Task: estimate the PET-MAD-S 1.6 (machine-learned potential) result for AlB4N5 in I-4 (remark: without LO-TO splitting).
Answer: highest Γ-point phonon frequency 1050 cm⁻¹

Q: What does AM05 give for PtCoO2 in R-3m (+3% uniaxial strain parallel to [0001])?
A: The mean density of states in a window of roughly ±0.2 eV centred on E_F is 0.299 states/eV per atom, the average band velocity magnitude at E_F is 4.448 10⁵ m/s, the ΔE vs. the undeformed cell is 14.98 meV per atom and the uniaxial stress (+ tensile, − compressive) is 15.06 GPa.

Task: estimate the LDA result for TiNbC2 in P4/mmm.
Answer: volume 10 Å³ per atom

Q: What does r²SCAN give for FeCo2Pt4Ni in P2/m (+1% biaxial strain in (100), no Poisson relaxation)?
A: The net magnetization is 1.2 Bohr magnetons per atom.

Q: What does DD-r2SCANH give for Cs2InI5 in P4/mmm?
A: The theoretical lowest direct bandgap is 2.917 eV.

Q: What does rev-vdW-DF2 give for Co6ZnGe in P4/mmm (spin-paired calculation) (remark: doubtful: it includes the strain energy of another functional's geometry)?
A: The energy relative to the ferromagnetically initialized state is 151.6 meV per Co atom.

Task: estimate the PBEsol+SOC result for BaIrPb in P4/nmm.
Answer: mean density of states in a window of roughly ±0.2 eV centred on E_F 0.810 states/eV per atom

Q: What does r²SCAN give for NbRu5PtAl5 in I-4m2?
A: The bulk modulus B is 228 GPa.